r²SCAN predicts that the recoil ejection of F from the surface of F-modified H-Si(110) (originally one H on each top Si, 0.8 F/nm² in place of H) (topmost F, bonded to 1 surface Si atom, initial velocity along the outward normal, 1.25 nm² supercell, T = 0 K) (remark: this method missed its lab check on differences between elements' cohesive energies) has an energy to remove a neutral F atom to infinity without relaxation of 5.80 eV.